DFT results

Formula  Space group  Theory  Result
LaRhGa  P4/nmm  r²SCAN  V_zz at the Ga nucleus -2.42 ×10²¹ V/m²; EFG asymmetry parameter η at the Ga site 0.00; magnitude of C_Q(Ga) 9.99 MHz; highest NQR transition frequency for Ga 4.99 MHz
rhodium silicide Rh3Si  Pnma, no. 62  r²SCAN  V_zz at the Si nucleus 3.74 ×10²¹ V/m²; EFG asymmetry parameter η at the Si site 0.15
Mg2Co5GeB2  P4/mbm, no. 127  r²SCAN  V_zz at the Mg nucleus 0.82 ×10²¹ V/m²; EFG asymmetry parameter η at the Mg site 0.36; magnitude of C_Q(Mg) 3.94 MHz; highest NQR transition frequency for Mg 1.15 MHz; V_zz at the Ge nucleus 8.13 ×10²¹ V/m²; EFG asymmetry parameter η at the Ge site 0.00
intermetallic CrPd14In  P4/mmm, no. 123  r²SCAN  V_zz at the Cr nucleus 1.02 ×10²¹ V/m²; EFG asymmetry parameter η at the Cr site 0.00; magnitude of C_Q(Cr) 3.69 MHz; highest NQR transition frequency for Cr 1.85 MHz; V_zz at the In nucleus -0.61 ×10²¹ V/m²; EFG asymmetry parameter η at the In site 0.00
intermetallic Ca3CuGa2  Pnma, no. 62  r²SCAN  V_zz at the Cu nucleus 6.19 ×10²¹ V/m²; EFG asymmetry parameter η at the Cu site 0.64; magnitude of C_Q(Cu) 33.0 MHz; highest NQR transition frequency for Cu 17.6 MHz
intermetallic Ta3Ru  Immm, no. 71  r²SCAN  V_zz at the Ru nucleus 7.67 ×10²¹ V/m²; EFG asymmetry parameter η at the Ru site 0.24; magnitude of C_Q(Ru) 85.3 MHz; highest NQR transition frequency for Ru 25.3 MHz
Na3SbSe3  P213  r2SCAN+rVV10  V_zz at the Sb nucleus -19.8 ×10²¹ V/m²; EFG asymmetry parameter η at the Sb site 0.00; magnitude of C_Q(Sb) 260 MHz; highest NQR transition frequency for Sb 77.9 MHz; V_zz at the Se nucleus 30.4 ×10²¹ V/m²; EFG asymmetry parameter η at the Se site 0.12
zirconium cobalt sulfide Zr6CoS2  Pnnm, no. 58  r²SCAN  V_zz at the Co nucleus 7.98 ×10²¹ V/m²; EFG asymmetry parameter η at the Co site 0.42; magnitude of C_Q(Co) 81.0 MHz; highest NQR transition frequency for Co 17.0 MHz